otherwise chlorine-covered silicon (001)-(2×1) surface, reaction Si4H10(g) → Si2H5* + Si2H5* (dissociative adsorption) at the two atoms of one dimer (bare Si and bare Si), surface cell area 2.36 nm² by transition-state theory on rev-vdW-DF2//r2SCAN+rVV10 (remark: r2SCAN+rVV10 missed its lab check on barriers; a lower path may exist) -> lg(k/s⁻¹), adsorbed state → TS, at 800 °C 9.6, lg(k/s⁻¹), adsorbed state → TS, at 1000 °C 10.0